Simulation summary

We ran B2GP-PLYP-D3(BJ)//ωB97X-D3(BJ) on the gas-phase dissociative ionization e⁻ + Ir(iPr-amd)(CO)2 → Ir(iPr-amd)(CO) + CO⁺ + 2 e⁻ (iPr-amd: N,N'-diisopropylacetamidinato) (remark: not checked against measurements) and found that its thermochemical threshold energy at 0 K is 17.05 eV. When the InH₃⁻ + PH₃ channel of dissociative attachment to InH₃(PH₃) in the gas phase is calculated with B2GP-PLYP-D3(BJ)//ωB97X-D3(BJ) (remark: not checked against measurements), the thermochemical threshold energy at 0 K is -0.03 eV. When the dissociative (e,2e) ionization of gas-phase Os(OH)₃ to OH⁺ and neutral Os(OH)₂ is calculated with r²SCAN-D4//ωB97X-D3(BJ) (remark: not checked against measurements; includes a large, rough spin-orbit shift; a ground state's spin is unsure), the thermochemical threshold energy at 0 K is 16.59 eV. When the gas-phase dissociative electron attachment e⁻ + B(CH2Ph)Cl2 → BCl2⁻ + CH2Ph is calculated with ωB97M-V//ωB97X-D3(BJ) (remark: not checked against measurements), the thermochemical threshold energy at 0 K is 2.61 eV. We ran CCSD(T)//ωB97X-D3(BJ) on the gas-phase dissociative electron attachment e⁻ + Nb(NtBu)H2 → Nb(NtBu)H + H⁻ (remark: not checked against measurements; some of this molecule's thresholds have a large triples correction) and found that its thermochemical threshold energy at 0 K is 2.30 eV. When the gas-phase dissociative electron attachment e⁻ + SiHF2Cl → SiHFCl⁻ + F is calculated with ωB97M-V//ωB97X-D3(BJ) (remark: not checked against measurements), the thermochemical threshold energy at 0 K is 4.68 eV. We ran CCSD(T)//ωB97X-D3(BJ) on the gas-phase dissociative electron attachment e⁻ + WF3Cl2 → WF3Cl + Cl⁻ (remark: not checked against measurements; a ground state's spin is unsure) and found that its thermochemical threshold energy at 0 K is -0.25 eV. We ran PBE0-D3(BJ)//ωB97X-D3(BJ) on the gas-phase dissociative ionization e⁻ + MoH3 → MoH2⁺ (rearranged) + H + 2 e⁻ (remark: not checked against measurements) and found that its thermochemical threshold energy at 0 K is 9.45 eV. We ran CCSD(T)//ωB97X-D3(BJ) on the gas-phase dissociative electron attachment e⁻ + YCl3(PH3) → YCl2(PH3) + Cl⁻ (remark: not checked against measurements) and found that its thermochemical threshold energy at 0 K is 2.31 eV. When the GeH₃⁻ + SH channel of dissociative attachment to GeH₃(SH) in the gas phase is calculated with ωB97M-V//ωB97X-D3(BJ) (remark: not checked against measurements), the thermochemical threshold energy at 0 K is 1.65 eV. We ran ωB97M-V//ωB97X-D3(BJ) on the gas-phase dissociative ionization e⁻ + TeMeCl → TeMe + Cl⁺ + 2 e⁻ (remark: not checked against measurements) and found that its thermochemical threshold energy at 0 K is 15.59 eV. We ran CCSD(T)//ωB97X-D3(BJ) on the gas-phase dissociative ionization e⁻ + SiFClBr2 → SiClBr2 + F⁺ + 2 e⁻ (remark: not checked against measurements) and found that its thermochemical threshold energy at 0 K is 23.85 eV. We ran PBE0-D3(BJ)//ωB97X-D3(BJ) on the dissociative (e,2e) reaction of gas-phase TaF₂Cl₃ leading to neutral TaFCl₃ and the F⁺ ion (remark: not checked against measurements) and found that its thermochemical threshold energy at 0 K is 22.88 eV. When the gas-phase ion-pair formation e⁻ + ZnH(OtBu) → ZnH⁻ + OtBu⁺ (rearranged) + e⁻ is calculated with B2GP-PLYP-D3(BJ)//ωB97X-D3(BJ) (remark: not checked against measurements), the thermochemical threshold energy at 0 K is 9.00 eV. We ran r²SCAN-D4//ωB97X-D3(BJ) on the polar dissociation of an isolated GeClI₃ molecule to GeI₃⁺ and Cl⁻ by electron impact (remark: not checked against measurements) and found that its thermochemical threshold energy at 0 K is 7.48 eV. We ran r²SCAN-D4//ωB97X-D3(BJ) on the gas-phase ion-pair formation e⁻ + IrCp(CO)(PH3) → Ir(CO)(PH3)⁺ + Cp⁻ + e⁻ (remark: not checked against measurements) and found that its thermochemical threshold energy at 0 K is 9.76 eV.